Simulation summary

Within r2SCAN + harmonic transition-state theory, B migration by the interstitial mechanism in ZrN (space group Fm-3m) (at rest B takes a site of N and pushes that atom out) (remark: not checked against measurements; most of the impurity would be trapped at vacancies, so a measured diffusivity would be lower) is found to have a log10 of the diffusion coefficient in m²/s at 100 °C of -42.7, a log10 of the diffusion coefficient in m²/s at 400 °C of -26.6, a log10 of the diffusion coefficient in m²/s at 800 °C of -19.2, an Arrhenius activation energy E_a of diffusion at 400 °C of 2.67 eV and a log₁₀ of the diffusivity prefactor in m²/s at 400 °C of -6.6. Within RPBE + harmonic transition-state theory on rescaled r2SCAN geometries and vibrations, a single F atom inserted into amorphous Ru72B28 (mean over cells, no tunneling) (remark: not checked against measurements; a most stable site has a host atom moved to another place, and a lower one may have been missed; a site's energy may be too low, if the glass itself settled; for H in metallic glasses such barriers are mostly above the measured ones; a learned potential made the glass; may be off by several orders of magnitude) is found to have a log10 of the diffusion coefficient in m²/s at 25 °C of -43.0, a log10 of the diffusion coefficient in m²/s at 100 °C of -35.7 and a log10 of the diffusion coefficient in m²/s at 400 °C of -22.9. Within RPBE + harmonic transition-state theory on rescaled r2SCAN geometries and vibrations, F diffusing interstitially in orthorhombic ZrSi2 (space group No. 63) (in the fastest direction, along [100]) (remark: not checked against measurements; most of the impurity would be trapped at vacancies, so a measured diffusivity would be lower) is found to have a log10 of the diffusion coefficient in m²/s at 100 °C of -12.5, a log10 of the diffusion coefficient in m²/s at 400 °C of -9.6, a log10 of the diffusion coefficient in m²/s at 800 °C of -8.3, an Arrhenius activation energy E_a of diffusion at 400 °C of 0.48 eV and a log₁₀ of the diffusivity prefactor in m²/s at 400 °C of -6.0. Ar migration by the interstitial mechanism in TiSi2 (space group Cmcm) (on the way Ar takes a site of Si and pushes that atom out, in the slowest direction, along [010]) was studied in r2SCAN + harmonic transition-state theory (remark: not checked against measurements; the lowest interstitial has a host atom off its site, which may take a high barrier to reach; the small cell strains the interstitial, raising its energy; the small cell strains the saddle, raising its energy; the barrier within one plane is at rougher settings; one saddle of the network is mostly a move of host atoms, with an assumed prefactor; one hop wasn't confirmed by a DFT saddle, so a barrier may be higher; a lower path may have been missed; most of the impurity would be trapped at vacancies, so a measured diffusivity would be lower; reaching this path from the most stable site may cost more), where its log10 of the diffusion coefficient in m²/s at 100 °C equals -34.6, its log10 of the diffusion coefficient in m²/s at 400 °C equals -22.2, its log10 of the diffusion coefficient in m²/s at 800 °C equals -16.5, its Arrhenius activation energy E_a of diffusion at 400 °C equals 2.04 eV and its log₁₀ of the diffusivity prefactor in m²/s at 400 °C equals -6.9.